Simulation summary

Q: What does DFT (r2SCAN) give for an In atom (with a share of the trapped electrons; neighbours O at 2.11, 2.25 and 2.32 Å; nearest metal Ga at 3.12 Å; 3.23 Å from the defect) at interstitial H (charge -1; as a hydroxyl; nearest metals Ga at 2.3 Å, Ga at 2.4 Å, Ga at 3.0 Å, Ga at 3.0 Å and Ga at 3.1 Å) in amorphous InGaZnO4 of low density (5.53 g/cm³) (remark: not checked against measurements; a learned potential made the glass; metals trap two of the electrons, and in HSE06 such forms are almost never as stable as charge +1; includes a lasting rearrangement of the glass; without the cell's charged background, about 0.2 eV higher per unit of positive charge; with the core hole its sign may differ)?
A: The initial-state chemical shift of the In 1s binding energy from its mean in the defect-free film is 0.37 eV and the initial-state In 1s core-level binding energy shift relative to the same atom in the defect-free structure is -0.02 eV.